AgTl2AsS2 (I-4m2), at 1 GPa / HSE06 / softest optical mode frequency at q = 0 (negative if unstable): 27.35 1/cm
Li2SrSnTe2Se2 (Fmm2) / PBEsol / softest optical mode frequency at q = 0 (negative if unstable): 55.16 1/cm